According to transition-state theory on optB88-vdW//r2SCAN+rVV10, the reaction [C7H17NO2Si]H* + Hf(NMe2)4 → [C7H17NO2Si]Hf(NMe2)3* + HNMe2 (Hf(NMe2)4 = tetrakis(dimethylamido)hafnium) at a full inhibitor layer of (3-aminopropyl)triethoxysilane (bound by APTES + H* → SiC7H18NO2* + C2H6O; 1.4 per nm²) on amorphous SiO2 with 4.1 OH per 100 Å² of surface (cell footprint 1.45 nm², gas pressure set to 10 Pa) (remark: not checked against measurements; a higher saddle may lie on the way; one patch of a glass that a learned potential made; the slab has a lower form; with estimated vibrations) has a common logarithm of the net per-site reaction rate in s⁻¹ at 150 °C, competition from other reactions ignored of 3.3, a common logarithm of the net per-site reaction rate in s⁻¹ at 250 °C, competition from other reactions ignored of 2.2 and a common logarithm of the net per-site reaction rate in s⁻¹ at 350 °C, competition from other reactions ignored of 1.4.